LDA predicts that S substituting for N (next to 2 Nb and 4 Ta) in TaNb2N3 (space group Amm2) (6.67% S) has a density of states within about 0.4 eV of the Fermi energy of 0.098 states/eV per atom. LDA gives an In substitutional on Si (InSi) (site 3 of 4) in monoclinic IrPdPt2Si4 (space group Pm, #6) (1 out of 16) a density of states within about 0.4 eV of the Fermi energy of 0.221 states/eV per atom. r2SCAN gives a neutral W-on-Ti antisite (site 1 of 2) in Ti2W3CN4 (space group P3m1) (40-atom cell) a density of states within about 0.4 eV of the Fermi energy of 0.302 states/eV per atom. LDA gives a neutral missing Li atom (VLi) in cubic GaLiMg2 (space group Fm-3m, #225) (32 atoms per supercell) a density of states within about 0.4 eV of the Fermi energy of 0.210 states/eV per atom. PBE predicts that a neutral missing Al atom (VAl) in monoclinic ordered Ga0.5Al0.5 (space group C2/m, #12) (36 atoms per supercell) has a density of states within about 0.4 eV of the Fermi energy of 0.392 states/eV per atom. PBE predicts that a P substitutional on Ge (PGe) (site 3 of 5) in orthorhombic ordered Sn0.5Ge0.5 (space group Imm2, #44) (1 out of 15) (remark: doubtful: it relaxed to a cell whose proportions differ from the given one's by over 8%) has a density of states within about 0.4 eV of the Fermi energy of 0.171 states/eV per atom. PBEsol predicts that a neutral missing Sb atom (VSb) in trigonal Sb2SrZn2 (space group P-3m1, #164) (30 atoms per supercell) has a density of states within about 0.4 eV of the Fermi energy of 0.140 states/eV per atom. PBE predicts that trigonal copper gallium sulfide (space group P3m1, #156) (biaxially strained by -4.5% in the (0001) plane) (remark: doubtful: the average over energy may be far from the value at the Fermi level itself, and can even change the other way) has a density of states within about 0.4 eV of the Fermi energy of 0.132 states/eV per atom. LDA gives tetragonal NbO6Sr2Ti (space group P4/mmm, #123) a density of states within about 0.4 eV of the Fermi energy of 0.201 states/eV per atom. rev-vdW-DF2 gives Zr2VN3 (space group P-3m1) (remark: doubtful) a density of states within about 0.4 eV of the Fermi energy of 0.537 states/eV per atom. PBE predicts that pyrite-type nickel disulfide has a density of states within about 0.4 eV of the Fermi energy of 0.714 states/eV per atom. LDA gives Ga substituting for Si in MnP-type NiSi (space group Pnma) (under -0.5% of biaxial strain in the (001) plane, 6.25% Ga) a density of states within about 0.4 eV of the Fermi energy of 0.261 states/eV per atom.